## amorphous indium gallium oxide with an atomic In:Ga ratio of 2:1, O atom (bonded to 3 In; 2.76 Å from the defect) at two interstitial H from a split H2 (charge 0; as one H on metal and a hydroxyl; the metals nearest to either H are In at 1.8 Å, Ga at 2.6 Å, In at 2.7 Å, In at 2.7 Å and In at 2.8 Å)
DFT (r2SCAN) results
remark: such values missed their lab check; a learned potential made the glass
nuclear quadrupole coupling constant C_Q of ¹⁷O: 5.07 MHz
electric field gradient asymmetry parameter: 0.55